Computed values

[rev-vdW-DF2 on r2SCAN+rVV10 geometries] compacted amorphous SiO2, one CO2 molecule, at one cell's bottleneck, in a ring of 8 Si and 8 O atoms, centred 1.85 Å from the nearest atom of the undisturbed glass, closest contact C to O 2.39 Å (remark: not checked against measurements; the glass is a bond-switching model): activation energy for permeation, from the gas phase to the top of the easiest path through the glass = 2.24 eV, Ea for diffusion (highest transition state on the easiest route through the glass vs. the most stable site) = 2.10 eV
[r2SCAN on r2SCAN+rVV10 geometries] amorphous carbon-doped silicon oxide (SiCOH) with a methyl/Si molar ratio of two thirds (represented by Si27C18O45H54), one HCl molecule (remark: not checked against measurements; the glass is a bond-switching model; in some cells one of the path's saddles is unconfirmed, so the barrier may be too low, or a lower path may be missing, or the top is approximate, as no saddle converged, or what the saddle joins is unconfirmed): permeation energy barrier ΔE_perm (top of the easiest pathway through the glass, with the free gas as zero), median value for 5 cells = 0.27 eV, activation energy for diffusion, from the most stable site to the top of the easiest path through the glass (median of 5 cells) = 0.51 eV
[PBE0-D3(BJ) on r2SCAN+rVV10 geometries] amorphous SiBCN (hydrogen content 8 at.%, cell composition Si28B24N54C8H10), one N2 molecule, at one cell's bottleneck, in a ring of 5 Si, 2 B and 7 N atoms, centred 1.59 Å from the nearest atom of the undisturbed glass, closest contact N to H 1.93 Å (remark: not checked against measurements; the glass is a bond-switching model; for the intact gas, which may also react with the glass): activation energy for permeation, from the gas phase to the top of the easiest path through the glass = 1.23 eV, Ea for diffusion (highest transition state on the easiest route through the glass vs. the most stable site) = 1.60 eV
[r2SCAN+rVV10] organosilicate glass (SiCOH) with one methyl group to three Si (modelled as Si30C10O55H30), one CH4 molecule, at one cell's bottleneck, centred 1.53 Å from the nearest atom of the undisturbed glass, closest contact H to H 2.12 Å (remark: not checked against measurements; the glass is a bond-switching model; a lower path may be missing): activation energy for permeation, from the gas phase to the top of the easiest path through the glass = 0.65 eV, Ea for diffusion (highest transition state on the easiest route through the glass vs. the most stable site) = 0.94 eV, zero-point vibrational energy correction to the permeation barrier height = 0.09 eV
[r2SCAN+rVV10] Si32P4O74 supercell representing PSG with Si/P = 8, one N2 molecule, at one cell's bottleneck, in a ring of 9 Si, 1 P and 10 O atoms, centred 2.15 Å from the nearest atom of the undisturbed glass, closest contact N to O 2.56 Å (remark: not checked against measurements; the glass is a bond-switching model): activation energy for permeation, from the gas phase to the top of the easiest path through the glass = 0.79 eV, Ea for diffusion (highest transition state on the easiest route through the glass vs. the most stable site) = 1.01 eV, zero-point vibrational energy correction to the permeation barrier height = 0.06 eV